LAK on r2SCAN geometries predicts that a Ga atom (bonded to 4 O at 1.82 to 1.93 Å) in a-InGaZnO<sub>4</sub> cooled at a rate of 3 × 10¹² K/s (defect-free, melt-quenched sample 2) (remark: such values missed their lab check; a learned potential made the glass) has a NQCC C_Q for Ga-71 of 15.6 MHz.